Calculated properties

| Crystal | Symmetry | Case | Functional | ΔH relative to the hexagonal close-packed structure [meV/atom] |
|---|---|---|---|---|
| copper | I4/mmm, #139 | pressurized to 9 GPa | ADP (force field) | 38.63 |
| nickel | Im-3m, #229 | pressurized to 4.5 GPa | MEAM (force field) | 139.3 |